Simulation summary

Crystal & Space group & Case & Method & Result \\
\hline
AlRu$_{4}$Ta$_{3}$ & Cmmm, orthorhombic & - & r²SCAN & atomic volume 15.1 Å³ per atom \\
Hg$_{2}$Mg$_{2}$Se$_{3}$Te & P3m1, trigonal & +1% biaxial strain in the (0001) plane & GGA-PBEsol & lowest zone-center optical phonon frequency (negative if imaginary) 20.07 cm-1 \\